Simulation summary

hydroxylated m-ZrO₂(1̄11) slab carrying 4.5 bridging OH per nm², reaction C5H13O2Si* + H* → C3H8 + C2H6O2Si* at a full inhibitor layer of trimethoxy(propyl)silane (bound by Si(nPr)(OMe)3 + H* → SiC5H13O2* + CH4O; 2.3 per nm²), surface cell area 1.33 nm²; r2SCAN+rVV10 (remark: this method missed its lab check on layers' densities and losses; other bonds change too); reaction energy (to the separated products) 0.70 eV
wurtzite-structure GaN with 25% of its cation sites occupied by Dy, fully relaxed, single Ga₃₆Dy₁₂N₄₈ SQS, single domain; HSE (remark: the same calculation in r2SCAN+rVV10 missed its lab check); piezoelectric constant d33 9.7 pm/V; piezoelectric constant d31 -4.3 pm/V; piezoelectric constant d15 -4.3 pm/V; piezoelectric constant d33,f of a clamped film (along c) 5.86 pm/V
perovskite-phase CaTiO₃ with Ti and O vacancies (1 and 2, respectively, per 8 formula units), lowest-energy configuration found, zero stress, space group P1, pseudocubic axes with a ≤ b ≤ c; PBEsol on r2SCAN+rVV10 geometries (remark: not checked against measurements); mean Born effective charge of Ca along a 2.49 e; mean Born effective charge of Ca along b 2.46 e; mean Born effective charge of Ca along c 2.33 e; mean Born effective charge of Ti along a 5.76 e; mean Born effective charge of Ti along b 5.90 e; mean Born effective charge of Ti along c 6.06 e
the aqueous cleavage of the Si-O bond of Si(OH)3-OSiF3 (a cluster model of SiO2) by HF with H3O⁺, 3 further explicit waters, etchant at 1 mol/L, its parts already together, associative path; r2SCAN-D4/SMD//B3LYP-D4 (remark: this method missed its lab check); Gibbs energy of the reactant complex relative to the separated reactants (25 °C) 26.0 kJ/mol; Gibbs energy of the first transition state relative to the separated reactants (Si-F forms and H transfer, 25 °C) 44.7 kJ/mol; Gibbs energy of the intermediate relative to the separated reactants (adduct, 25 °C) 18.8 kJ/mol; Gibbs energy of the second transition state relative to the separated reactants (Si-O breaks and H transfer, 25 °C) 37.6 kJ/mol; Gibbs energy of the product complex relative to the separated reactants (25 °C) 13.3 kJ/mol